Computed values

CaMg5As4 (P-3m1), -3% biaxial strain in the (10-10) plane | HSE12 | lowest zone-centre optic mode frequency (negative when imaginary): 68.64 cm-1
Al2Cu2Ru (P3m1) | HSE06 | E_form: -0.21 eV per atom
MgSrO2 (P4/nmm) | MACE-MPA-0+D3(BJ) (machine-learned potential) (remark: doubtful: the cell is unstable against strain in DFT) | elastic constant C11: -897.6 GPa | elastic constant C12: 1182 GPa | elastic constant C13: 28.54 GPa | elastic constant C33: 180.6 GPa | elastic constant C44: 42.69 GPa
AgTi (Pmma), -2.4% biaxial strain in the (010) plane | PET-OMat-S (machine-learned potential) | lowest zone-centre optic mode frequency (negative when imaginary): 96.77 cm-1